Computed values

crystal & space group & case & method & result \\
\hline
monoclinic K3AlTe3 & #14 & - & HSE06 & net magnetic moment μ 0.00 μ_B/atom \\
monoclinic ZnSnNb2O8 & #15 & - & r²SCAN & formation energy from the elements -2.45 eV atom⁻¹ \\
rhombohedral ScInSe2 & #166 & - & r2SCAN+rVV10 & lowest optical phonon frequency 46 cm-1; frequency of the highest optical mode at the Γ point (LO–TO splitting included) 295 cm-1 \\
SrPd2Zn2 & I4/mmm & - & r2SCAN, from the Fermi surface & mean plasma frequency 4.30 eV \\
orthorhombic Ti4SiN2 & #63 & - & anisotropic Eliashberg theory in r2SCAN & r2SCAN superconducting critical temperature from the anisotropic Eliashberg equations with any spin–orbit coupling (SOC) correction applied 0.7 K \\
Dy2Co5B4 & Fmmm & - & r²SCAN & volume 11.1 Å³ per atom \\
tetragonal Mo5Se4 & #87 & spin-paired calculation & r²SCAN & volume 19.0 Å³ per atom \\
Zn2AlO2N & Cmc21 & (100) surface & r²SCAN & surface energy γ 0.97 J/m^2 \\
tetragonal Ag2ZnSiTe4 & #82 & - & HSE06 & calculated min. direct gap 1.56 eV; theoretical density 5.65 g/cm³; energy above the lowest-energy combination of other phases -17 meV/atom \\
rhombohedral Ba2La2ZnW2O12 & #148 & - & r²SCAN & net magnetic moment μ 0.00 μ_B/atom \\
AcGaO3 & Pm-3m & - & G0W0@r2SCAN, with spin-orbit coupling where it matters, averaged at 300 K, over all directions & average hole effective mass (G0W0) 1.51 m_e \\
monoclinic BaSiP2 & #15 & - & r2SCAN+rVV10 & calculated energy band gap 0.99 eV \\
BaIrIn6 & P4/mmm & - & r²SCAN & volume 26.3 Å³ per atom \\
cubic Mg2Si (magnesium silicide) & #225 & temperature: 900, bands: hse06, doping: 19 & r2SCAN's bands fitted to HSE06's (with spin-orbit coupling) & HSE06+SOC band gap of the bands used (negative for band overlap) 0.55 eV \\
monoclinic Ba7Ir6O19 & #12 & - & time-dependent LDA & main peak position of the TDDFT energy-loss function 28.1 eV \\
Hg12Sb & Im-3 & - & r²SCAN & volume 26.1 Å³ per atom \\